Computed values

compound  symmetry  theory  result  measured
LaCu₂Al₄Si  Pmm2, #25  r²SCAN  number of electrons in occupied 3p states per Al atom 2.2; band center ε_3p − EF of occupied Al states -3.40 eV; number of electrons in occupied 3p states per Si atom 3.0; band center ε_3p − EF of occupied Si states -3.63 eV  -
SrMg2Ag9  R-3m  r²SCAN  interband part of Im ε(ω) at a photon energy of 3 eV 1.9; interband part of Im ε(ω) at a photon energy of 5 eV 3.0  -
Y6Sb3As2Se  C2/m  r2SCAN+rVV10  average Bader volume of Y 16.2 Å³; average Bader volume of Sb 40.3 Å³; average Bader volume of As 34.9 Å³; average Bader volume of Se 33.5 Å³  -
KLiPuSe₃  Cmcm, #63  r2SCAN+rVV10  shortest Li–Se bond length 2.50 angstrom; shortest Pu–Se bond length 2.83 angstrom; shortest K–Se bond length 3.30 angstrom  -
PdInSn₂  P2₁/m, #11  r²SCAN  hyperbolic bandwidth 0.00 eV; absorptive part ε2 of the interband dielectric function averaged from 800 to 2500 nm 59  -
Ca₂GaBiSb  Pmmn, #59  r2SCAN+rVV10  band center ε_6p − EF of occupied Bi states -2.96 eV; number of electrons in occupied 5s states per Sb atom 1.7; band center ε_5s − EF of occupied Sb states -9.30 eV; number of electrons in occupied 5p states per Sb atom 4.3; band center ε_5p − EF of occupied Sb states -2.40 eV  -
ScHfFeRh  P4mm, #99  r²SCAN  largest magnetic moment from the spin density integrated over an atomic sphere 0.93 Bohr magnetons  -
LaPtSn₂  Immm, #71  r²SCAN  Fermi-level DOS projected onto La 5d orbitals (per eV per La atom) 0.54; Fermi-level DOS projected onto La 4f orbitals (per eV per La atom) 0.095; Fermi-level DOS projected onto Pt 5d orbitals (per eV per Pt atom) 0.18; Fermi-level DOS projected onto Sn 5s orbitals (per eV per Sn atom) 0.035; Fermi-level DOS projected onto Sn 5p orbitals (per eV per Sn atom) 0.26  -
VRhSn  F4̄3m, #216  r2SCAN shifted to the HSE06 gap  n∞ 4.91; optical permittivity ε_opt 24.1; 589 nm refractive index 6.33; direct optical absorption onset E_onset at 1 μm⁻¹ 1.67 eV; theoretical offset of the absorption onset above the band gap 0.37 eV; direct optical absorption onset E_onset at 10 μm⁻¹ 1.79 eV  -
Na2Si2O5  P21/c  r²SCAN  shortest Si–O bond length 1.58 angstrom; shortest Na–O bond length 2.32 angstrom  -
AgAlGeSe4  I-4  HSE06  theoretical minimum direct band gap 2.60 eV; theoretical band gap in the presence of spin-orbit coupling 2.47 eV  AgAlGeSe4 (phase not stated): optical gap 2.02 eV (298 K)
HfRhIr₂  P4/mmm, #123  r²SCAN  interband part of Im ε(ω) at a photon energy of 0.5 eV 37; interband part of Im ε(ω) at a photon energy of 0.75 eV 33; interband part of Im ε(ω) at a photon energy of 1 eV 43; interband part of Im ε(ω) at a photon energy of 1.25 eV 40; interband part of Im ε(ω) at a photon energy of 1.5 eV 27; interband part of Im ε(ω) at a photon energy of 2 eV 20  -
Li₂TaO₃  Immm, #71  r²SCAN  interband part of Im ε(ω) at a photon energy of 3 eV 0.04; interband part of Im ε(ω) at a photon energy of 5 eV 1.0  -
RbNaPaBr₆  P3̄1c, #163  r2SCAN+rVV10  depth of the other spin channel's band edge below the valence band maximum 2.46 eV; E_CBM(opposite spin) − E_CBM 0.42 eV  -
Ag₂FeAlO₄  P3̄m1, #164  r2SCAN+U  Weiss constant θ 0.17 K  -
NaZnSc(SO₄)₃  R3c, #161  r²SCAN  electron DOS mass mde 16 m0; effective conduction band density of states (300 K) 1.6e+21 cm^-3; energy separation between the two lowest conduction bands 0.00 eV; hole eff. mass 2.9 m0; m*_DOS,h 3.3 m0; effective valence band density of states (300 K) 1.5e+20 cm^-3  -